Simulation summary

tetragonal ZnPtSi₄N₄ [P4₂/mcm, no. 132] was studied in HISS, where its C44 equals -7.90 GPa.
In the lab, CdS (wurtzite, P63mc) shows a static permittivity of 10 (300 K). Within PBEsol, rhombohedral cadmium sulfide (CdS) [R3m, no. 160] (remark: doubtful) is found to have an ε(0) of 9.8.
Within r²SCAN+rVV10, monoclinic Sn₂Ge₂S₂TeSe [Pm, no. 6] is found to have a volumetric mass density of 5.323 g/cc, a mean nearest-neighbour (NN) spacing of 2.604 Å, a cell length a of 4.543 Å, a b-axis length of 3.945 Å, a lattice constant c of 11.37 Å and a ∠(a, c) of the conventional cell of 90.25 degrees.
trigonal V₂Ta₂CN [P-3m1, no. 164] was studied in r²SCAN+SOC, where its E_form equals -0.82 eV atom⁻¹.
rhombohedral In₄CdSb₄S [R3m, no. 160] was studied in B1WC, where its calculated bandgap energy equals 0.29 eV.
cubic PdLa₃Ba [Pm-3m, no. 221] was studied in TPSS, where its average volume per atom equals 40.4 A^3/atom.
WPd2 [Immm] (+1% biaxial strain in the (001) plane) was studied in HSEsol, where its density of states within about 0.2 eV of the Fermi energy equals 0.406 states/eV per atom, its ⟨vF⟩ equals 6.767 10⁵ m/s, its strain energy equals 5.029 meV/atom and its mean in-plane stress (negative in compression) equals 5.477 GPa.
Within PET-OMat-S (machine-learned potential), SrZnCu2As2 [P-3m1] is found to have an average volume per atom of 18.7 A^3/atom.
Within rVV10, HfZrTiSe6 [P312] is found to have a polycrystalline shear modulus in the Voigt-Reuss-Hill approximation of 22.44 GPa, an E_Hill of 55.78 GPa, a C11 of 107.0 GPa, a C12 of 25.19 GPa, a C13 of 13.05 GPa and a C33 of 43.41 GPa.
Experimentally, ZrSSe (P-3m1) has a band gap of 1.46 eV (single crystal, n-type, approximate). hexagonal ZrSSe [P6₃mc, no. 186] was studied in rVV10, where its calculated bandgap energy equals 0.66 eV.
Pd3Au3Cu3InSn2 [P-1] was studied in HSE06, where its E_form equals -0.32 eV atom⁻¹.
trigonal Al₄Ga₂P₅As [P3m1, no. 156] was studied in SevenNet-0 (machine-learned potential), where its C44 equals 27.68 GPa, its isotropic Poisson ratio (VRH) equals 0.323, its empirically estimated Vickers hardness equals 4.717 GPa, its longitudinal wave velocity of the polycrystalline aggregate equals 6.207 km s⁻¹, its polycrystalline transverse sound velocity equals 3.172 km s⁻¹ and its θD^el equals 381.9 K.
cubic Mg₄SiGeO₈ [F-43m, no. 216] was studied in r²SCAN, where its electron effective mass equals 0.38 m_0.
Within SCAN+rVV10, monoclinic SnTeSe₄ [C2/m, no. 12] is found to have a calculated bandgap energy of 0.39 eV.
BiAlO3 [Cm] was studied in r²SCAN+D4, where its calculated min. direct gap equals 3.155 eV.
Within MACE-MPA-0 (machine-learned potential), ZrNi6Al [P4/mmm] (-1.5% biaxial strain in the (110) plane) is found to have an average volume per atom of 12.1 A^3/atom.